Calculated properties

GGA-PBEsol run on ZnGaInO4 (R3m), (11-20)-oriented surface, 8.3 Å thick layer finished: valence band maximum below the vacuum level = 6.12 eV
GGA-PBE run on ordered Mg0.5Zn0.5F2, (100) surface slab, ~13 Å thick ({110} of the parent tetragonal lattice), outermost F replaced by H finished: valence band maximum below the vacuum level = 6.20 eV
TPSS run on ordered PbTe0.5S0.5 (P4/mmm), (110)-oriented surface, 12.6 Å thick layer finished: valence band maximum below the vacuum level = 4.56 eV
RPBE run on layered hexagonal AlN (P63/mmc), (11-20) surface, 9.9 Å film finished: valence band maximum below the vacuum level = 4.54 eV; vs lab value: AlN (P63mc): ionisation energy = 9.5 eV (air-exposed epitaxial film, unchanged after sputter and anneal, synchrotron ARUPS)
GGA-PBEsol run on TiGaCl6, sheet finished: valence band maximum below the vacuum level = 5.45 eV
revPBE+D3(BJ) run on SnMgCTe, (11-20) surface slab, roughly 8 angstroms thick, using the ordered phase's crystallographic axes finished: valence band maximum below the vacuum level = 4.45 eV
PBE+D3(BJ) run on InSb3Te6 (Cm), nanosheet, 2 layers thick (remark: doubtful) finished: valence band maximum below the vacuum level = 4.93 eV
WC run on ordered In0.5Al0.125Ga0.375Se0.5Te0.5, nanosheet (remark: doubtful) finished: valence band maximum below the vacuum level = 5.06 eV
PBE+D3(BJ) run on Ga6Se3Te2S, sheet (remark: doubtful) finished: valence band maximum below the vacuum level = 5.77 eV
HSE06@PBE run on Zn2HgSeTe2 (Imm2), (100)-oriented surface, 4.3 Å thick layer finished: valence band maximum below the vacuum level = 5.83 eV
GGA-PBE run on HT-clinoenstatite MgSiO3, (001)-oriented surface, 5.0 Å thick layer finished: valence band maximum below the vacuum level = 5.75 eV
LDA run on γ-CuCl, (110)-oriented surface, 9.4 Å thick layer finished: valence band maximum below the vacuum level = 5.55 eV
GGA-PBE run on GeZrO4 (Cmmm), (010)-oriented surface, 10.0 Å thick layer finished: valence band maximum below the vacuum level = 6.97 eV
LDA run on ScKO2 (R-3m), (11-20)-oriented surface, 7.9 Å thick layer finished: valence band maximum below the vacuum level = 4.07 eV
GGA-PBEsol run on Si (C2/m), (001)-oriented surface, hydrogen-terminated film, 20.4 Å thick finished: valence band maximum below the vacuum level = 4.63 eV
HSE06@PBE run on Ga3P2As (P3m1), (11-20)-oriented surface, 3.9 Å thick layer finished: valence band maximum below the vacuum level = 5.90 eV